Simulation summary

[HSE06 hybrid DFT] Ga vacancy near the interface of SiO2 on the polar faces of GaN, GaN (0001) Ga-face against SiO2, interface 1, 0.6 Å into GaN, site bonded to 3 N + 1 O (remark: one site in one model; includes a wider rearrangement of the stack; the carrier is trapped on other atoms nearby; this method missed its lab check): U_eff = E(q+1) + E(q−1) − 2E(q) at q = +1 = 2.35 eV
[DFT (PBEsol)] amorphous InGaZnO4 with 6.9 OH/nm², band of the rock of CH3 bonded to C (mixed with the C-C stretch of CH3 bonded to C; the 3rd highest in wavenumber of 3 such; 2 modes per cell) at the reacting site before the step O-SiH2(NHtBu)* + H2O → O-SiH2(OH)* + tBuNH2 (earlier: SiH2(NHtBu)2 binds at O-H and loses NHtBu as tBuNH2), 1.2 nm² supercell (remark: such values missed their lab check in r2SCAN+rVV10; one small patch, and a learned potential made the glass): intensity-weighted average harmonic wavenumber = 906 1/cm